With HSE06, we obtain for RbCl$_2$(100) surface (I4/mmm) (film thickness 9.0 Å) a surface energy per unit area of 0.23 J m⁻².

Calculations on Ti$_4$Pt$_2$SiGe$_3$ (Amm2) with PBEsol yield a polycrystalline longitudinal sound velocity of 5.603 km/s, a transverse acoustic velocity v$_T$ in polycrystalline form of 3.104 km/s and a Debye temperature from elastic wave velocities of 415.6 K.

With r2SCAN, we obtain for Bi$_\text{Ti}$ in LiNbO3-type ZnTiO$_3$ (R3c) (substituted fraction x = 1/8) an a-axis lattice constant of 5.136 angstrom, a lattice parameter c of 13.92 angstrom, an average nearest-neighbor distance at the 3-coordinate dopant site of 2.141 angstrom and a relative change in volume per atom of 3.340 %.

With HSE06, we obtain for SnSiGe$_2$(10$\bar{1}$0) surface (P$\bar{3}$m1) (10.7 Å thick hydrogen-passivated film) a CBM depth below vacuum of 3.75 eV.

Calculations on TaMoSe4 (Cm) with r2SCAN+D3(BJ) yield an atomic volume of 21.2 Å³ per atom.

With PBEsol, we obtain for Sn$_\text{Ge}$ in Ni$_2$Ge (P6$_3$/mmc) (substituted fraction x = 1/12) a D(E) averaged from about 0.4 eV below to about 0.4 eV above E$_F$ of 0.578 states/eV per atom.

With HSE06, we obtain for BaSr$_2$IrO$_6$ (C2/m) a density ρ of 6.301 g/cm³, an average nearest-neighbor distance ⟨d$_{NN}$⟩ of 2.109 angstrom, an a-axis lattice constant of 10.20 angstrom, a lattice parameter b of 5.980 angstrom, a lattice parameter c of 6.100 angstrom and an angle β between the conventional lattice vectors a and c of 121.7 °.

With PET-MAD-S 1.6 (machine-learned potential), we obtain for BaAg$_4$As$_2$(001) surface (P4$_2$/mnm) (film thickness 4.3 Å) a surface energy per unit area of 0.60 J m⁻².

With r2SCAN, we obtain for Bi substituting for S (site 3 of 3) in Cu3SbS4 (Pmn21) (1 in 16) an average nearest-neighbor distance at the 4-coordinate dopant site of 2.717 angstrom and a relative change in volume per atom of 3.346 %.

With TM, we obtain for V$_\text{Ta}$ (q = 0) in TaW$_2$Mo (F$\bar{4}$3m) (periodic cell with 32 atoms) a D(E) averaged from about 0.4 eV below to about 0.4 eV above E$_F$ of 0.591 states/eV per atom.

Calculations on La$_4$Ag$_3$Cu (P4/mmm) with r2SCAN yield an a-axis lattice constant of 3.762 angstrom and a lattice parameter c of 15.17 angstrom.

With HSE06, we obtain for Cl substituting for F in Cs2CaMnF6 (Fm-3m) (1 in 18) an a-axis lattice constant of 9.007 angstrom, an average nearest-neighbor distance at the 2-coordinate dopant site of 2.574 angstrom and a relative change in volume per atom of 3.993 %.

With r2SCAN, we obtain for Ca$_\text{Cu}$ (q = 0) (5-fold site) in CaCu$_2$P$_2$ (P4/nmm) (periodic cell with 30 atoms) (remark: doubtful: the cell, or its vacuum, may be too small for this result) a mean outward displacement of first-shell atoms from the defect site of 0.345 angstrom and a displacement d$_{max}$ of the most displaced host atom of 0.453 angstrom.

Calculations on the (110) surface of LaZnSi (I41md) (6.0 Å film) with PBEsol yield a work function of 3.46 eV.

With PBEsol, we obtain for Cu$_2$ZnCl$_4$ (I$\bar{4}$2m) a conduction-band effective mass of 0.32 m₀.

Calculations on W$_5$As$_4$(110) surface (I4/m) (film thickness 20.3 Å) with HISS (remark: doubtful: it includes the strain energy of another functional's geometry) yield a surface energy per unit area of 1.22 J m⁻².

Calculations on AgCuSnTe3 (P21/m) with PBEsol yield a shortest interatomic distance of 2.511 angstrom.

With HSE06, we obtain for Y$_\text{Zn}$ (q = 0) in YScZnIn (F$\bar{4}$3m) (periodic cell with 32 atoms) a D(E) averaged from about 0.4 eV below to about 0.4 eV above E$_F$ of 0.686 states/eV per atom.

With PBEsol+SOC, we obtain for the (10-10) surface of Sc2Fe3Al (P63/mmc) (4.3 Å film) a D(E) averaged from about 0.2 eV below to about 0.2 eV above E$_F$ of 0.990 states/eV per atom, a largest atomic spin magnetic moment of 2.310 μ_B and a max. abs. orbital moment on a single atom of 0.071 μ_B.

Calculations on Te$_\text{Se}$ (next to 1 Cu and 1 Nb) in KCu$_2$NbSe$_4$ (Pm) (substituted fraction x = 1/16) with HSE06 yield a substitution energy E$_{sub}$ of 0.62 eV.

With r2SCAN, we obtain for CuTa$_2$O$_6$ (Imm2) an a-axis lattice constant of 5.654 angstrom, a lattice parameter b of 7.418 angstrom and a lattice parameter c of 5.177 angstrom.

Calculations on Zn$_\text{Ga}$ (3-fold site) in MoGa$_3$ (P4$_2$/mnm) (substituted fraction x = 1/24) with PBEsol yield a substitution energy E$_{sub}$ of 0.79 eV.

With r2SCAN0, we obtain for ZrTiGe$_4$O$_{12}$ (C2) a computed largest gap near E$_F$ of 6.493 eV and a computed E$_{gap}$ (HOMO-LUMO) of 6.493 eV.

Calculations on the (100) surface of FePt8 (I4/mmm) (8.3 Å film) with HSE06 yield a magnetic moment of 0.80 Bohr magnetons per atom.